Relaxed structures from a DFT study of TiO(CH3CH(CH3)O)3 adsorbed on N/Ti-terminated TiN(100)

They can include metastable forms and reference structures, such as a clean host or a free molecule. Learned potentials proposed many of the starting structures, and made any amorphous part.

A slab (C9H21N60O4Ti61), relaxed in rev-vdW-DF2 with the first 60 atoms held:
155
Lattice="12.3329 0 0 -5.8037 10.882 0 0 0 25" pbc="T T F"
N 0.01 0 6
Ti 7.627 0.363 6
N 2.912 0.726 6
Ti 10.529 1.088 6
N 5.814 1.451 6
Ti 1.098 1.814 6
N 8.716 2.176 6
Ti 4 2.539 6
N -0.715 2.902 6
Ti 6.902 3.265 6
N 2.186 3.627 6
Ti 9.804 3.99 6
N 5.088 4.353 6
Ti 0.373 4.715 6
N 7.99 5.078 6
Ti 3.275 5.441 6
N -1.441 5.804 6
Ti 6.177 6.167 6
N 1.461 6.529 6
Ti -3.255 6.892 6
N 4.363 7.255 6
Ti -0.353 7.617 6
N 7.265 7.98 6
Ti 2.549 8.343 6
N -2.166 8.706 6
Ti 5.451 9.068 6
N 0.736 9.431 6
Ti -3.98 9.794 6
N 3.637 10.156 6
Ti -1.078 10.519 6
Ti 0.01 0 8.115
N 7.627 0.363 8.115
Ti 2.912 0.726 8.115
N 10.529 1.088 8.115
Ti 5.814 1.451 8.115
N 1.098 1.814 8.115
Ti 8.716 2.176 8.115
N 4 2.539 8.115
Ti -0.715 2.902 8.115
N 6.902 3.265 8.115
Ti 2.186 3.627 8.115
N 9.804 3.99 8.115
Ti 5.088 4.353 8.115
N 0.373 4.715 8.115
Ti 7.99 5.078 8.115
N 3.275 5.441 8.115
Ti -1.441 5.804 8.115
N 6.177 6.167 8.115
Ti 1.461 6.529 8.115
N -3.255 6.892 8.115
Ti 4.363 7.255 8.115
N -0.353 7.617 8.115
Ti 7.265 7.98 8.115
N 2.549 8.343 8.115
Ti -2.166 8.706 8.115
N 5.451 9.068 8.115
Ti 0.736 9.431 8.115
N -3.98 9.794 8.115
Ti 3.637 10.156 8.115
N -1.078 10.519 8.115
N 0.016 0.005 10.243
Ti 7.604 0.375 10.239
Ti 10.53 1.083 10.215
Ti 1.132 1.825 10.226
N 8.713 2.178 10.242
N -0.714 2.9 10.245
Ti 6.872 3.259 10.222
Ti 9.801 3.994 10.216
Ti 0.388 4.707 10.215
N 7.986 5.075 10.241
Ti 3.28 5.405 10.226
N -1.44 5.804 10.243
Ti 6.161 6.14 10.233
N 1.463 6.529 10.245
Ti -3.259 6.894 10.214
N 4.361 7.248 10.244
Ti -0.356 7.62 10.218
N 7.264 7.98 10.243
Ti 2.554 8.345 10.216
N -2.166 8.71 10.24
Ti 5.455 9.066 10.211
N 0.732 9.433 10.241
Ti -3.965 9.82 10.233
N 3.634 10.159 10.239
Ti -1.086 10.548 10.222
N 2.915 0.731 10.258
N 5.811 1.452 10.268
N 2.188 3.626 10.286
N 5.085 4.347 10.258
Ti 4.005 2.536 10.364
Ti 8.732 2.188 12.233
Ti -0.738 2.892 12.231
Ti 8.012 5.083 12.229
Ti -1.442 5.805 12.232
Ti 1.46 6.554 12.232
Ti 4.357 7.278 12.231
Ti 7.264 7.981 12.227
Ti -2.162 8.683 12.228
Ti 0.732 9.412 12.236
Ti 3.631 10.161 12.228
Ti 6.516 10.876 12.231
N 1.061 1.804 12.331
N 6.935 3.271 12.336
N 3.266 5.478 12.332
N -1.07 10.488 12.334
N 7.656 0.348 12.387
Ti 2.889 0.65 12.397
N 10.53 1.087 12.39
Ti 5.901 1.4 12.413
N 4.002 2.538 12.414
N 9.803 3.994 12.391
Ti 5.144 4.408 12.397
N 0.346 4.732 12.38
N 6.189 6.192 12.376
N -3.254 6.892 12.39
N -0.357 7.616 12.391
N 2.551 8.343 12.39
N 5.448 9.07 12.387
N -3.997 9.771 12.376
Ti 2.083 3.689 12.516
Ti 3.928 2.583 14.312
O 2.351 3.527 14.377
O 2.966 0.807 14.474
O 5.681 1.517 14.462
O 5.042 4.264 14.468
H 1.305 10.003 14.732
H 0.978 0.456 14.906
H 8.399 1.246 14.856
H 6.965 6.051 14.858
H 4.456 6.189 14.928
H -3.549 9.167 14.859
H -0.395 9.936 15.317
C 1.974 0.37 15.4
C 4.989 5.335 15.407
C 0.608 10.336 15.523
C 6.372 0.981 15.58
C 7.766 1.595 15.691
H 7.704 2.692 15.656
C 6.407 5.771 15.764
C -3.579 9.791 15.764
H 6.94 4.949 16.267
H -2.619 9.693 16.295
H 1.731 2.299 16.366
H 3.169 4.655 16.376
H 6.39 6.641 16.439
H -4.379 9.41 16.419
H 5.799 1.268 16.489
H 0.971 9.914 16.473
C 1.966 1.262 16.638
H 8.258 1.296 16.63
C 4.201 4.919 16.645
H 2.954 1.226 17.131
H 4.688 4.052 17.125
H 1.219 0.909 17.364
H 4.176 5.737 17.381

A slab (C9H21N60O4Ti61), relaxed in rev-vdW-DF2 with the first 60 atoms held:
155
Lattice="12.3329 0 0 -5.8037 10.882 0 0 0 25" pbc="T T F"
N 0.01 0 6
Ti 7.627 0.363 6
N 2.912 0.726 6
Ti 10.529 1.088 6
N 5.814 1.451 6
Ti 1.098 1.814 6
N 8.716 2.176 6
Ti 4 2.539 6
N -0.715 2.902 6
Ti 6.902 3.265 6
N 2.186 3.627 6
Ti 9.804 3.99 6
N 5.088 4.353 6
Ti 0.373 4.715 6
N 7.99 5.078 6
Ti 3.275 5.441 6
N -1.441 5.804 6
Ti 6.177 6.167 6
N 1.461 6.529 6
Ti -3.255 6.892 6
N 4.363 7.255 6
Ti -0.353 7.617 6
N 7.265 7.98 6
Ti 2.549 8.343 6
N -2.166 8.706 6
Ti 5.451 9.068 6
N 0.736 9.431 6
Ti -3.98 9.794 6
N 3.637 10.156 6
Ti -1.078 10.519 6
Ti 0.01 0 8.115
N 7.627 0.363 8.115
Ti 2.912 0.726 8.115
N 10.529 1.088 8.115
Ti 5.814 1.451 8.115
N 1.098 1.814 8.115
Ti 8.716 2.176 8.115
N 4 2.539 8.115
Ti -0.715 2.902 8.115
N 6.902 3.265 8.115
Ti 2.186 3.627 8.115
N 9.804 3.99 8.115
Ti 5.088 4.353 8.115
N 0.373 4.715 8.115
Ti 7.99 5.078 8.115
N 3.275 5.441 8.115
Ti -1.441 5.804 8.115
N 6.177 6.167 8.115
Ti 1.461 6.529 8.115
N -3.255 6.892 8.115
Ti 4.363 7.255 8.115
N -0.353 7.617 8.115
Ti 7.265 7.98 8.115
N 2.549 8.343 8.115
Ti -2.166 8.706 8.115
N 5.451 9.068 8.115
Ti 0.736 9.431 8.115
N -3.98 9.794 8.115
Ti 3.637 10.156 8.115
N -1.078 10.519 8.115
N 0.007 0.002 10.24
Ti 7.619 0.393 10.223
N 2.917 0.73 10.244
Ti 10.506 1.099 10.239
Ti 1.1 1.808 10.215
Ti 4.034 2.551 10.226
N -0.718 2.904 10.243
N 2.188 3.625 10.245
Ti 9.774 3.984 10.22
Ti 0.372 4.719 10.214
Ti 3.29 5.431 10.215
N -1.445 5.801 10.243
Ti 6.182 6.132 10.225
N 1.463 6.529 10.242
Ti -3.273 6.867 10.236
N 4.364 7.255 10.244
Ti -0.356 7.62 10.213
N 7.262 7.973 10.239
Ti 2.546 8.347 10.218
N -2.167 8.705 10.245
Ti 5.457 9.07 10.219
N 0.736 9.437 10.239
Ti -3.977 9.788 10.214
N 3.634 10.158 10.24
Ti -1.064 10.545 10.232
N 5.817 1.457 10.259
N 8.712 2.178 10.268
N 5.09 4.352 10.286
N 7.988 5.073 10.258
Ti 6.907 3.264 10.367
Ti 0.004 0.004 12.229
Ti 2.889 0.718 12.231
Ti -0.697 2.914 12.231
Ti 2.166 3.617 12.231
Ti -1.418 5.809 12.23
Ti 1.46 6.53 12.231
Ti 4.359 7.28 12.228
Ti 7.258 8 12.235
Ti -2.166 8.704 12.229
Ti 0.74 9.409 12.226
Ti 3.634 10.138 12.238
N 7.634 0.333 12.331
N 3.964 2.53 12.334
N 9.838 3.996 12.335
N 6.162 6.2 12.32
N 10.559 1.075 12.387
Ti 5.789 1.378 12.399
N 1.1 1.812 12.39
Ti 8.804 2.127 12.412
N 6.904 3.265 12.415
N 0.373 4.719 12.391
Ti 8.04 5.141 12.401
N 3.248 5.457 12.382
N -3.236 6.916 12.383
N -0.351 7.617 12.389
N 2.544 8.342 12.391
N 5.451 9.068 12.39
N -3.983 9.795 12.388
N -1.094 10.497 12.376
Ti 4.987 4.418 12.522
Ti 6.833 3.307 14.313
O 5.262 4.261 14.386
O 7.949 4.987 14.442
O 5.869 1.531 14.479
O 8.582 2.224 14.47
H 7.649 7.773 14.621
H 4.166 10.643 14.652
H 3.875 1.214 14.909
H 11.259 1.873 14.928
H -0.687 9.904 14.862
H 2.422 10.584 15.113
H 6.242 6.829 15.242
C 9.221 0.061 15.409
C 4.869 1.11 15.403
C 7.287 7.114 15.432
C 8.16 5.864 15.54
H -3.106 6.169 15.524
C 9.21 1.582 15.569
C 10.614 2.149 15.779
C -0.709 10.528 15.768
H 10.581 3.246 15.851
H 0.249 10.414 16.3
H 4.66 3.043 16.371
H 7.34 7.709 16.357
H -1.516 10.16 16.421
H 3.706 10.452 16.352
H 8.606 1.811 16.474
C 4.874 2 16.643
H 11.072 1.746 16.696
C 7.877 5.11 16.838
H 8.492 4.199 16.896
H 6.81 4.833 16.889
H 5.859 1.944 17.14
H 4.117 1.661 17.366
H 8.106 5.731 17.717

A slab (C9H21N60O4Ti61), relaxed in rev-vdW-DF2 with the first 60 atoms held:
155
Lattice="12.3329 0 0 -5.8037 10.882 0 0 0 25" pbc="T T F"
N 0.01 0 6
Ti 7.627 0.363 6
N 2.912 0.726 6
Ti 10.529 1.088 6
N 5.814 1.451 6
Ti 1.098 1.814 6
N 8.716 2.176 6
Ti 4 2.539 6
N -0.715 2.902 6
Ti 6.902 3.265 6
N 2.186 3.627 6
Ti 9.804 3.99 6
N 5.088 4.353 6
Ti 0.373 4.715 6
N 7.99 5.078 6
Ti 3.275 5.441 6
N -1.441 5.804 6
Ti 6.177 6.167 6
N 1.461 6.529 6
Ti -3.255 6.892 6
N 4.363 7.255 6
Ti -0.353 7.617 6
N 7.265 7.98 6
Ti 2.549 8.343 6
N -2.166 8.706 6
Ti 5.451 9.068 6
N 0.736 9.431 6
Ti -3.98 9.794 6
N 3.637 10.156 6
Ti -1.078 10.519 6
Ti 0.01 0 8.115
N 7.627 0.363 8.115
Ti 2.912 0.726 8.115
N 10.529 1.088 8.115
Ti 5.814 1.451 8.115
N 1.098 1.814 8.115
Ti 8.716 2.176 8.115
N 4 2.539 8.115
Ti -0.715 2.902 8.115
N 6.902 3.265 8.115
Ti 2.186 3.627 8.115
N 9.804 3.99 8.115
Ti 5.088 4.353 8.115
N 0.373 4.715 8.115
Ti 7.99 5.078 8.115
N 3.275 5.441 8.115
Ti -1.441 5.804 8.115
N 6.177 6.167 8.115
Ti 1.461 6.529 8.115
N -3.255 6.892 8.115
Ti 4.363 7.255 8.115
N -0.353 7.617 8.115
Ti 7.265 7.98 8.115
N 2.549 8.343 8.115
Ti -2.166 8.706 8.115
N 5.451 9.068 8.115
Ti 0.736 9.431 8.115
N -3.98 9.794 8.115
Ti 3.637 10.156 8.115
N -1.078 10.519 8.115
Ti 7.661 0.374 10.226
N 2.909 0.728 10.24
N 5.815 1.448 10.245
Ti 1.069 1.807 10.221
Ti 3.997 2.542 10.218
Ti 6.918 3.255 10.216
N 2.182 3.625 10.24
Ti 9.81 3.955 10.225
N 5.089 4.351 10.242
Ti 0.356 4.691 10.233
N 7.993 5.078 10.245
Ti 3.271 5.444 10.214
N -1.442 5.797 10.243
Ti 6.171 6.166 10.215
N 1.461 6.53 10.244
Ti -3.248 6.893 10.214
N 4.364 7.26 10.241
Ti -0.349 7.616 10.213
N 7.262 7.982 10.245
Ti 2.564 8.369 10.232
N -2.17 8.708 10.242
Ti 5.442 9.098 10.221
N 0.741 9.436 10.244
Ti -4.001 9.809 10.239
Ti -1.078 10.513 10.216
N 0.007 0.001 10.265
N 8.718 2.175 10.285
N -0.719 2.897 10.258
N 3.641 10.162 10.258
Ti 10.534 1.086 10.364
Ti 2.925 0.736 12.234
Ti 5.792 1.441 12.231
Ti 2.208 3.633 12.229
Ti 5.087 4.353 12.232
Ti 7.989 5.102 12.231
Ti -1.446 5.826 12.231
Ti 1.46 6.53 12.228
Ti 4.369 7.234 12.23
Ti 7.263 7.961 12.232
Ti -2.175 8.71 12.233
Ti 0.713 9.425 12.232
N 7.591 0.354 12.329
N 1.129 1.823 12.333
N 9.795 4.027 12.33
N 5.461 9.036 12.339
N 10.534 1.086 12.419
N 3.999 2.543 12.39
Ti -0.66 2.955 12.397
N 6.876 3.28 12.38
N 0.385 4.74 12.374
N 3.275 5.441 12.39
N 6.174 6.165 12.39
N -3.254 6.891 12.389
N -0.356 7.619 12.388
N 2.534 8.321 12.373
N -3.957 9.776 12.396
Ti 3.618 10.083 12.395
N -1.078 10.518 12.389
Ti -5.713 10.837 12.406
Ti 8.616 2.236 12.513
Ti 10.46 1.128 14.322
O 8.889 2.075 14.376
O 12.231 0.074 14.459
O -0.772 2.827 14.473
O 3.668 10.244 14.473
H 2.655 0.243 14.675
H -1.359 4.774 14.826
H 1.672 9.809 14.77
H 1.153 4.597 14.871
H 3.026 7.704 14.871
H -4.787 9.381 15.166
C 2.631 9.786 15.341
C -0.857 3.937 15.365
C -5.056 10.419 15.461
C 2.031 0.356 15.578
H 1.791 1.421 15.709
C 0.548 4.378 15.764
C 2.916 8.346 15.757
H 8.029 0.845 16.222
H 9.61 3.317 16.286
H 1.047 3.586 16.343
H 3.845 8.293 16.346
H 2.642 0.015 16.428
H 0.509 5.289 16.383
H 2.092 7.949 16.37
C 2.468 10.707 16.547
C -1.705 3.595 16.586
H 5.604 9.781 16.677
C 6.528 10.364 16.788
H -0.263 0.502 17.121
H -1.248 2.757 17.141
H 3.396 10.728 17.142
H 1.662 10.339 17.198
H -1.757 4.457 17.269
H -5.19 9.9 17.573
